Li5SbTe (101) (space group #123); r2SCAN+rVV10; ionisation energy 3.5 eV
magnesium tin nitride (space group #115); r²SCAN; high-frequency dielectric constant ε_∞ (r2SCAN) 5.74
ordered WTe1.5Se0.5 (space group #187); the study of doping limits (r2SCAN+rVV10, against HSE06's band edges); p-type pinning level E_pin − E_VBM -1.56 eV
NaLiLa4Co2O12 (space group P21/c); r²SCAN; volume per atom 12 A^3/atom
chalcopyrite LISe (110), against: water; band alignment (HSE06, as a correction to r2SCAN+rVV10); height of the HSE06 conduction band edge above the water reduction level at pH 7 0.14 eV; E(O₂/H₂O) − E_V (HSE06, pH 7) 1.34 eV; minimum HSE06 band-edge margin of the lowest-energy surface for straddling the water redox potentials at neutral pH 0.14 eV
In2Zr6C3S6 (space group R-3); r²SCAN; net spin moment 0.0 μ_B/atom
AlB2-type chromium diboride; PBEsol; ΔE_f -0.4 eV atom⁻¹; vs measured: formation enthalpy = -130 kJ/mol, or -0.449 eV/atom (298 K)
Ca2PbF6 (space group I4/mmm); r2SCAN+rVV10; volume per atom 14 A^3/atom
CuTm3GeS7 (10-10) (space group #173); r²SCAN; surface energy per unit area 0.7 J m-2
KPO3 (space group P213); r²SCAN; ΔE_f -2.4 eV atom⁻¹; vs measured: KPO3 (monoclinic, P21/c): formation enthalpy = -1246 kJ/mol
BiNbO4 (space group C2/c), (110) surface; r²SCAN; ionisation energy 6.1 eV
In4CuLi9F24 (space group #148); HSE06+D3; theoretical minimum vertical gap between the valence and conduction bands 3.19 eV; theoretical E_gap with SO coupling 3.18 eV; crystallographic density D_x 4.06 g/cc; energy above the convex hull of competing phases 72 meV per atom
Mo8AuNa15O32 (001) (space group #12); r²SCAN; surface energy per unit area 0.5 J m-2
Nb2Tl3K8O6F9 (space group #139); HSE06; theoretical electronic band gap 2.7 eV
MoSi2-type Al2Os (001); r2SCAN+rVV10; work function Φ 3.1 eV
TcHg10SiSe4S8 (space group #1); HSE06; theoretical electronic band gap 1.1 eV
Mn4BAs2 (space group #140); r²SCAN; maximum on-site magnetic moment 3.01 μB; volume magnetization μ_0M 1.51 T; absolute spin polarisation at the Fermi level 41 %; FM stabilisation energy against the most favourable competing order 19 meV per magnetic atom
Al4Pt2Li (space group #166); r²SCAN; net spin moment 0.0 μ_B/atom
Sn3CaTe4 (space group #214); r²SCAN; volume per atom 33 A^3/atom
W8Cr7PdSr16O48 (space group #2); r2SCAN+U; net spin moment 0.2 μ_B/atom
AlSr2SbO6 (space group #225); r²SCAN; crystallographic density D_x 5.94 g/cc; energy above the convex hull of competing phases -28 meV per atom; cohesive energy of the solid 5.46 eV atom⁻¹
CdTe2 (space group Pa-3); r2SCAN+rVV10; volume per atom 31 A^3/atom
SrMn3InAl7Te16 (space group P1); r²SCAN; crystallographic density D_x 4.58 g/cc; energy above the convex hull of competing phases 54 meV per atom; cohesive energy of the solid 3.32 eV atom⁻¹
zinc-blende cadmium(II) telluride; r2SCAN+rVV10; ΔE_f -0.5 eV atom⁻¹; vs measured: formation enthalpy = -23 kcal/mol
Be17Ca12O29 (space group #216); r²SCAN; ΔE_f -3.1 eV atom⁻¹
kesterite SnBeCu2S4; r²SCAN; net spin moment 0.0 μ_B/atom
TlAg14In7Ga6O28 (space group P-3); r2SCANh; ΔE_f -1.2 eV atom⁻¹
Bi2Ba5Te2 (space group #146); HSE06; theoretical electronic band gap 1.5 eV
GdAg7V8O8F32 (space group P1); HSE06; theoretical electronic band gap 0.6 eV
Al3RaSi (space group #129); r²SCAN; volume per atom 24 A^3/atom
CuBe3AlO5 (space group R3m); r²SCAN; K_0 208 GPa
La3Pd15Bi2 (space group P63/mmc); r²SCAN; modulus of rigidity 40 GPa; Young's modulus 108 GPa